DFT results

Within HSE06 hybrid DFT, intermetallic MoZn$_3$ [P4/mmm] is found to have a lowest optical phonon at the zone centre (negative if imaginary) of 79.08 cm⁻¹.
Within MACE-MPA-0 (machine-learned potential), intermetallic Nb$_2$Al [I4/mmm] is found to have a lowest optical phonon at the zone centre (negative if imaginary) of 154.1 cm⁻¹.
Within optB88-vdW, lithium magnesium aluminum selenide (LiMg$_2$AlSe$_4$) [I$\bar{4}$] is found to have a lowest optical phonon at the zone centre (negative if imaginary) of 86.88 cm⁻¹.
Within DFT-LDA, LaAlGe [P-6m2] is found to have a lowest optical phonon at the zone centre (negative if imaginary) of 38.11 cm⁻¹.
Within r2SCAN meta-GGA, ordered Ta$_{0.25}$Nb$_{0.75}$B [Cm] is found to have a lowest optical phonon at the zone centre (negative if imaginary) of 188.1 cm⁻¹.
Within PET-OMAD-S (machine-learned potential), intermetallic VNb$_4$ [R$\bar{3}$m] is found to have a lowest optical phonon at the zone centre (negative if imaginary) of 124.2 cm⁻¹.
hafnium indium nitride (Hf$_2$InN) [P6$_3$/mmc] was studied in DFT (PBEsol), where its lowest optical phonon at the zone centre (negative if imaginary) equals 50.40 cm⁻¹.
Au2Zn [I4/mmm] was studied in HSE06 hybrid DFT, where its lowest optical phonon at the zone centre (negative if imaginary) equals 66.59 cm⁻¹.
Within MACE-MPA-0 (machine-learned potential), Al$_3$BNP$_3$ [Cm] (at 6 GPa) is found to have a lowest optical phonon at the zone centre (negative if imaginary) of 100.2 cm⁻¹.
BaCaN4 [C2] (-3% biaxial strain in the (001) plane) was studied in DFT (PBEsol), where its lowest optical phonon at the zone centre (negative if imaginary) equals 123.9 cm⁻¹.
Within PET-OMat-S (machine-learned potential), ordered Rb$_{0.5}$K$_{0.5}$CaAs [P4mm] is found to have a lowest optical phonon at the zone centre (negative if imaginary) of 44.70 cm⁻¹.
BaCu2As2 [P4/mmm] was studied in DFT (PBEsol), where its lowest optical phonon at the zone centre (negative if imaginary) equals 84.64 cm⁻¹, its resistivity from phonons at 300 K (in the basal plane) equals 26.85 μΩ cm, its resistivity from phonons at 300 K (along c) equals 30.31 μΩ cm, its electron-phonon coupling constant λ equals 0.535 and its electrons' mean free path at 300 K equals 6.210 nm.
Si$_5$C [P3m1] (at 4 GPa) was studied in HSE06 hybrid DFT, where its lowest optical phonon at the zone centre (negative if imaginary) equals 102.2 cm⁻¹.
Within HSEsol+SOC, magnesium mercury beryllium sulfide (MgHgBeS$_3$) [Imm2] (-3% biaxial strain in the (001) plane) is found to have a lowest optical phonon at the zone centre (negative if imaginary) of 37.18 cm⁻¹.
Within EAM (force field), intermetallic Zr$_5$Ta [P$\bar{6}$2m] is found to have a lowest optical phonon at the zone centre (negative if imaginary) of 72.97 cm⁻¹.
ordered Ga$_{0.75}$In$_{0.25}$N [R3m] was studied in DFT (PBEsol), where its lowest optical phonon at the zone centre (negative if imaginary) equals 73.90 cm⁻¹.
AgLiHgSiSe$_4$ [I$\bar{4}$] was studied in SevenNet-l3i5 (machine-learned potential), where its lowest optical phonon at the zone centre (negative if imaginary) equals 28.98 cm⁻¹.
15R-SiC (+0.8% uniaxial strain along [11-20]) was studied in SevenNet-l3i5 (machine-learned potential), where its lowest optical phonon at the zone centre (negative if imaginary) equals 141.0 cm⁻¹.
Within DFT (PBEsol), LaNiBi [F-43m] (+1.2% shear strain between [001] and [110]) is found to have a lowest optical phonon at the zone centre (negative if imaginary) of 115.9 cm⁻¹.
Within DFT (PBEsol), monoclinic Na2CaHfTe4 [P2/m, monoclinic] (at 8 GPa) (remark: doubtful: differences from other cells or methods may come from unequal k-meshes, smearings or other settings) is found to have a lowest optical phonon at the zone centre (negative if imaginary) of 44.01 cm⁻¹.
Sc3C [P63/mcm] was studied in DFT (PBEsol), where its lowest optical phonon at the zone centre (negative if imaginary) equals 148.0 cm⁻¹, its resistivity from phonons at 300 K (in the basal plane) equals 96.69 μΩ cm, its resistivity from phonons at 300 K (along c) equals 39.64 μΩ cm, its electron-phonon coupling constant λ equals 0.389 and its electrons' mean free path at 300 K equals 2.195 nm.
intermetallic HfTiMoAg [P4mm] was studied in HSE06 hybrid DFT, where its lowest optical phonon at the zone centre (negative if imaginary) equals 73.50 cm⁻¹.
Within DFT (PBEsol), hafnium zirconium lead oxide (HfZr$_2$PbO$_8$) [I$\bar{4}$2m] is found to have a lowest optical phonon at the zone centre (negative if imaginary) of 50.68 cm⁻¹, a mean electronic relative permittivity of 6.078, a long-wavelength refractive index (mean over directions) of 2.465 and a birefringence (extraordinary less ordinary index) of -0.164.
Within PET-OMat-S (machine-learned potential), intermetallic Mo$_3$Co$_3$Al$_2$ [R32] (at 4 GPa) is found to have a lowest optical phonon at the zone centre (negative if imaginary) of 56.71 cm⁻¹.
CaSiAs$_2$ [I$\bar{4}$2d] was studied in HSE06 hybrid DFT, where its lowest optical phonon at the zone centre (negative if imaginary) equals 50.70 cm⁻¹.
Within r2SCAN meta-GGA, lutetium nitride (Lu$_2$N) [I4$_1$/amd] is found to have a lowest optical phonon at the zone centre (negative if imaginary) of 99.50 cm⁻¹.
Within HSE06 hybrid DFT, intermetallic Ta$_2$V$_3$Mn [R$\bar{3}$m] is found to have a lowest optical phonon at the zone centre (negative if imaginary) of 162.2 cm⁻¹.
wolframite-type GaTaO4 [P2/c] (+1.2% biaxial strain in the (001) plane) was studied in DFT (PBEsol), where its lowest optical phonon at the zone centre (negative if imaginary) equals 110.8 cm⁻¹.
zircon-type GdAsO$_4$ (+2.25% shear strain between [110] and [001]) was studied in DFT (PBEsol), where its lowest optical phonon at the zone centre (negative if imaginary) equals 81.36 cm⁻¹.
Zn$_3$AsI$_3$ [Pm] was studied in PET-OMAD-S (machine-learned potential), where its lowest optical phonon at the zone centre (negative if imaginary) equals 29.60 cm⁻¹.
Within DFT-LDA, β-PbO2 [P42/mnm] (+1.5% biaxial strain in the (110) plane, other dimensions held) is found to have a lowest optical phonon at the zone centre (negative if imaginary) of 62.12 cm⁻¹.
Within MACE-MPA-0 (machine-learned potential), strontium palladium arsenide (Sr$_3$PdAs$_4$) [Immm] (-1.2% biaxial strain in the (001) plane) is found to have a lowest optical phonon at the zone centre (negative if imaginary) of 56.41 cm⁻¹.